DFT results

[r²SCAN+D4] HgBrF (space group Pmmn): min ω_opt(Γ) = -29 cm-1, ω_max(Γ) with LO–TO splitting = 325 cm-1
[r²SCAN+rVV10] thallium(I) orthoborate (Tl₃BO₃) (space group P6₃/m, #176): min ω_opt(Γ) = 21 cm-1, ω_max(Γ) with LO–TO splitting = 1241 cm-1
[r²SCAN+rVV10] zinc(II) selenocyanate (Zn(SeCN)₂) (space group I4̄, #82): min ω_opt(Γ) = 62 cm-1, ω_max(Γ) with LO–TO splitting = 2219 cm-1
[r²SCAN+rVV10] K₂NbO₃F (space group I4mm, #107): min ω_opt(Γ) = 86 cm-1, ω_max(Γ) with LO–TO splitting = 851 cm-1
[r²SCAN+rVV10] SrGa2SiS6 (space group P1): min ω_opt(Γ) = 50 cm-1, ω_max(Γ) with LO–TO splitting = 566 cm-1, average frequency ω_avg of the polar lattice vibrations = 69 cm-1
[r²SCAN+rVV10] Ba₂H₃I (space group P3̄m1, #164): min ω_opt(Γ) = 70 cm-1, ω_max(Γ) with LO–TO splitting = 972 cm-1, average frequency ω_avg of the polar lattice vibrations = 151 cm-1
[r²SCAN+rVV10] Tl₄SnS₃ (space group P4/ncc, #130): min ω_opt(Γ) = -112 cm-1, ω_max(Γ) with LO–TO splitting = 283 cm-1
[r²SCAN+rVV10] KNaO (space group P4/nmm, #129): min ω_opt(Γ) = 94 cm-1, ω_max(Γ) with LO–TO splitting = 439 cm-1, ω_min of the polar optical modes = 94 cm-1, birefringence in the static limit = 0.78
[r²SCAN+rVV10] AcAgTe2 (space group P-421m): min ω_opt(Γ) = 27 cm-1, phonon ω_max = 161 cm-1
[r²SCAN+rVV10] AgBi(IO3)4 (space group Cc): min ω_opt(Γ) = 31 cm-1, ω_max(Γ) with LO–TO splitting = 817 cm-1, smallest principal static dielectric constant = 18.51
[r²SCAN+rVV10] Cd₃I₄Br₂ (space group Pmmn, #59): min ω_opt(Γ) = 22 cm-1, ω_max(Γ) with LO–TO splitting = 160 cm-1, smallest principal static dielectric constant = 6.17
[r²SCAN+rVV10] Pb₂ThS₄ (space group I4̄2d, #122): min ω_opt(Γ) = 34 cm-1, ω_max(Γ) with LO–TO splitting = 295 cm-1
[r²SCAN+rVV10] BaPdO₂ (space group Cmcm, #63): min ω_opt(Γ) = -51 cm-1, ω_max(Γ) with LO–TO splitting = 549 cm-1
[r²SCAN+D4] tellurium(IV) oxide (TeO₂) (space group P2₁2₁2₁, #19): min ω_opt(Γ) = 55 cm-1, ω_max(Γ) with LO–TO splitting = 820 cm-1, smallest principal static dielectric constant = 11.59
[r²SCAN+rVV10] NaZnP (space group P4/nmm, #129): min ω_opt(Γ) = 118 cm-1, ω_max(Γ) with LO–TO splitting = 326 cm-1
[r²SCAN+rVV10] HgCdGeTe₄ (space group I4̄, #82): min ω_opt(Γ) = 37 cm-1, ω_max(Γ) with LO–TO splitting = 240 cm-1